Compound	Symmetry	Case	Functional	Formation energy [eV]
Ca5Mg	P-6m2	neutral vacancy on the calcium sublattice (V_Ca) (site 2 of 3), 24-atom supercell, Mg-rich conditions	r²SCAN+D3(BJ)	0.7